formula  space group  system  theory  remark  result
Sb2O5  I4/mmm  -  RPBE  -  density of states within about 0.2 eV of the Fermi level 0.316 states/eV per atom
B1 SbSc  -  -  rev-vdW-DF2  -  density of states within about 0.2 eV of the Fermi level 0.178 states/eV per atom; mean Fermi velocity 6.555 10⁵ m/s
Se4TaZr  P-3m1  on the lattice of ZrPtSe4  PBE+D3(BJ)  -  density of states within about 0.2 eV of the Fermi level 0.505 states/eV per atom; Drude plasma energy (mean over directions) 3.147 eV; Drude plasma energy (in the basal plane) 3.805 eV; Drude plasma energy (along c) 0.872 eV; resistivity times mean free path, ρλ (mean over directions) 19.28 10⁻¹⁶ Ω m²; resistivity times mean free path, ρλ (in the basal plane) 13.23 10⁻¹⁶ Ω m²
SbGaNP  Pm  +0.75% uniaxial strain along [001]  r2SCAN+D4  -  density of states within about 0.2 eV of the Fermi level 0.094 states/eV per atom
AlMo3Nb3Pt  R3  +1% uniaxial strain along [0001]  DFT (PBE)  -  density of states within about 0.2 eV of the Fermi level 1.256 states/eV per atom; energy relative to the unstrained cell 0.984 meV/atom; uniaxial stress, positive in tension 1.858 GPa
δ-Al3Ni2  -  -  revPBE  -  density of states within about 0.2 eV of the Fermi level 0.276 states/eV per atom
L21-AlNi2Ti  -  -  DFT (PBEsol)  -  density of states within about 0.2 eV of the Fermi level 0.851 states/eV per atom; mean Fermi velocity 3.078 10⁵ m/s; Drude plasma energy (mean over directions) 4.256 eV; resistivity times mean free path, ρλ (mean over directions) 8.899 10⁻¹⁶ Ω m²
SSe5Sn3  P3m1  on the lattice of Pt3SSe5  r2SCAN+rVV10  -  density of states within about 0.2 eV of the Fermi level 0.208 states/eV per atom
B2 MgTl  Pm-3m  -  DFT (r2SCAN)  -  density of states within about 0.2 eV of the Fermi level 0.341 states/eV per atom; mean Fermi velocity 14.54 10⁵ m/s
MnP  Pnma  -  DFT (PBE)  doubtful: a missing or small moment may come from starting with too little spin, or none  density of states within about 0.2 eV of the Fermi level 1.044 states/eV per atom
SnSSe  -  sheet, on the lattice of WSSe  DFT (PBEsol)  -  density of states within about 0.2 eV of the Fermi level 0.608 states/eV per atom
NbMoN2  Pmm2  on the lattice of WMoN2  DFT (PBE)  -  density of states within about 0.2 eV of the Fermi level 0.401 states/eV per atom; mean Fermi velocity 4.607 10⁵ m/s
AgIn  P-6m2  -  DFT (PBEsol)  -  density of states within about 0.2 eV of the Fermi level 0.281 states/eV per atom; mean Fermi velocity 11.46 10⁵ m/s
NiRu5  P-6m2  on the lattice of Ru5Rh  DFT (LDA)  -  density of states within about 0.2 eV of the Fermi level 0.983 states/eV per atom
CuNaSn  P6_3/mmc  -  DFT (LDA)  -  density of states within about 0.2 eV of the Fermi level 0.375 states/eV per atom
bcc Ru  -  -  DFT (PBE)  -  density of states within about 0.2 eV of the Fermi level 1.978 states/eV per atom; mean Fermi velocity 3.635 10⁵ m/s